Computed values

* MnC18N5H16O4 (No. 2), +4.5% uniaxial strain along [001]: rVV10 (remark: doubtful) m_e* 3.12 m_0
* MgCd2Zn3Te6 (No. 8), -2.25% biaxial strain in the (010) plane, other dimensions held: DFT (r2SCAN) m_e* 0.13 m_0